[DFT-PBEsol] orthorhombic MnIrBi3 (#65): net magnetic moment = 0.74 μB per atom
[revTPSS] trigonal IrRhCoCu (#156): net magnetic moment = 0.76 μB per atom
[DFT-PBEsol] trigonal MnCu4In3 (#156): net magnetic moment = 0.48 μB per atom
[DFT-PBEsol] orthorhombic MnCoBi3 (#65), +1.8% shear strain between [001] and [010]: net magnetic moment = 0.78 μB per atom
[DFT (LDA)] Mn2CoInN (P4/mmm): net magnetic moment = 0.53 μB per atom
[DFT-PBEsol] tetragonal CrPt6Mn (#123): net magnetic moment = 0.84 μB per atom
[DFT-r2SCAN] hexagonal NbCrPt6 (#187) (remark: doubtful: two programs disagree under PBEsol): net magnetic moment = 0.43 μB per atom
[DFT-r2SCAN] tetragonal MoCrIr6 (#123): net magnetic moment = 0.28 μB per atom